Calculated properties

We ran HSE on near-interfacial Na_i defect in an a-Al2O3/a-InGaZnO4 stack (1.6 Å into the amorphous InGaZnO4 from interface 1, bonded to 4 O at charge +1) (remark: one site in one model; shallow levels aren't counted) and found that its charge state stable throughout the band gap of amorphous InGaZnO4 is 1 e.